Calculated properties

We ran PBEsol on HSE06 geometries on Si_Hf–Cu_i in monoclinic hafnium(IV) oxide (charge 0, spin 1/2, about C1 symmetry) and found that its spin population summed over all Cu atoms is 0.34 electrons, its spin population summed over all Hf atoms is 0.05 electrons, its spin population summed over all O atoms is 0.34 electrons and its spin population summed over all Si atoms is 0.27 electrons.